DFT results

Mg2CdZn3O6 in P3m1 (+2% biaxial strain in the (0001) plane) was studied in DFT (PBE), where its electron effective mass m* equals 0.21 m_e.